Simulation summary

reactant complex of the gas-phase ligand exchange Nb(N(CH3)2)5 + AlH(CH3)2 → NbH(N(CH3)2)4 + Al(N(CH3)2)(CH3)2, singlet / PBE0-D3(BJ)//ωB97X-D3(BJ) (remark: not checked against measurements) / enthalpy at 298 K relative to the separated reactants -81.8 kJ/mol
bare zinc-blende ZnS(110), surface Zn atom (bonded to 3 S, and to Cl and Hf of the adsorbate; 0.5 Å below the adsorbate-free surface's top heavy atom) beside intact adsorbed HfCl4, coverage 0.82 per nm² / PBEsol ΔSCF on r2SCAN+rVV10 geometries (remark: its lab check passed, but had no case like this; its calibration, in a metal, may not carry over) / core-level Zn 2p3/2 binding energy (from the vacuum level of the adsorbate-free surface, calibrated to one measured line) 1027.41 eV